Simulation summary

crystal & system & theory & remark & desorption energy of the gaseous product [eV] \\
\hline
(101) face of α-cristobalite SiO$_2$ carrying 4.9 NH$_2$ per nm² & etch step (*O)3Si(NH2) + H2O(g) → (*O)3Si(OH) + NH3(g) (H2O replacing NH2), 1.63 nm² cell & rev-vdW-DF2//r2SCAN+rVV10 & not checked against measurements; a better way to the gas may need less; the surface is metastable, as it has a lower form & 0.26 \\